Computed values

## Mo3S2SeTe3 [Cm, #8]
HSE06+D3(BJ) results
calculated smallest direct gap: 1.694 eV

## YNiZnSi2 [I-4m2, #119]
MACE-MPA-0 (machine-learned potential) results
elastic constant C44: 79.38 GPa
Poisson's ratio (Hill average): 0.251
longitudinal speed of sound in a polycrystal: 6.126 km/s
transverse speed of sound in a polycrystal: 3.534 km/s
elastic Debye temperature: 463.1 K